Calculated properties

r2SCAN molecular dynamics predicts that one impact of a neutral 6.8 eV Xe atom on clean (111) surface of platinum (polar angle of incidence 45°, impact parameters of 1.61 Å and 0.84 Å with respect to two first-layer Pt atoms, surface temperature 0 K, depth counted downward from the top host atom) (remark: one trajectory, not a mean) has a potential energy change ΔV at 135.5 fs along the trajectory of 1.34 eV, a potential energy change ΔV at 186.9 fs along the trajectory of 1.30 eV, a potential energy change ΔV at 236.4 fs along the trajectory of 1.22 eV, a potential energy change ΔV at 310.3 fs along the trajectory of 0.90 eV, a potential energy change ΔV at 359.8 fs along the trajectory of 0.89 eV and a potential energy change ΔV at 403.7 fs along the trajectory of 0.90 eV. r2SCAN molecular dynamics predicts that the recoil ejection of SiH2 from the surface of (2×1)-reconstructed Si(100) surface with one H per dimer atom, to which 0.8 HCl per nm² are then added (T = 0 K, supercell area 1.18 nm², one trajectory following a 6.438 eV outward normal recoil of the whole SiH$_2$ species, with its Si atom 1.78 Å deeper than the topmost atom and 2 Si–Si bonds to the surface) has a potential energy change ΔV at 220.36 fs along the trajectory of 5.51 eV. r2SCAN molecular dynamics predicts that one impact of a neutral 15 eV He atom on bare W(100) (incident along the normal, on a line that passes 1.63 Å from W at the top and 1.06 Å from W 1.5 Å below the top, slab at 0 K, depths below the host's highest atom, negative above it) (remark: one trajectory, not a mean) has a potential energy change ΔV at 116.9 fs along the trajectory of 5.41 eV, a potential energy change ΔV at 161.6 fs along the trajectory of 3.71 eV and a potential energy change ΔV at 203.6 fs along the trajectory of 4.54 eV. r2SCAN molecular dynamics predicts that one impact of a neutral 35 eV Ar atom on rearranged form of amorphous SiO2 with F (incident along the normal, aimed at a point 0.1 Å from the middle of the widest gap between the top atoms, on a line that passes 1.84 Å from F 0.5 Å below the top and 1.56 Å from O 1.2 Å below the top, slab at 0 K, depths below the host's highest atom, negative above it) (remark: the total energy wasn't well conserved; one trajectory, not a mean; a learned potential made the glass) has a potential energy change ΔV at 1 fs along the trajectory of -0.02 eV, a potential energy change ΔV at 6 fs along the trajectory of 0.08 eV, a potential energy change ΔV at 11 fs along the trajectory of 0.82 eV, a potential energy change ΔV at 16.1 fs along the trajectory of 3.37 eV, a potential energy change ΔV at 21.6 fs along the trajectory of 5.84 eV and a potential energy change ΔV at 27.3 fs along the trajectory of 4.15 eV. r2SCAN molecular dynamics gives the recoil ejection of Cl from the surface of chlorinated monoclinic HfO2(-111), with 2.3 terminal Cl and 6.9 bridging Cl per nm² (1.31 nm² slab at 0 K, outermost Cl with 1 bond to substrate Hf, launched at 5.187 eV along the outward normal, single run) (remark: the fragment may still share charge with the slab where its flight was stopped) a potential energy change ΔV at 9.99 fs along the trajectory of 0.75 eV, a potential energy change ΔV at 21.66 fs along the trajectory of 1.83 eV, a potential energy change ΔV at 35.19 fs along the trajectory of 2.66 eV, a potential energy change ΔV at 48.19 fs along the trajectory of 3.19 eV and a potential energy change ΔV at 65.8 fs along the trajectory of 3.59 eV.